First-principles data

compound, symmetry, theory, remark, result
Ag2Cr, "Cmcm, No. 63", PBEsol+DMFT, not the ground state, largest lasting moment of a d shell in the paramagnet 4.616 μB; largest instantaneous moment of a d shell 4.661 μB
NbBaS3, "Pm-3m, No. 221", PBEsol+DMFT, -, largest lasting moment of a d shell in the paramagnet 0.144 μB; largest instantaneous moment of a d shell 1.708 μB; mass enhancement of the quasiparticles 1.126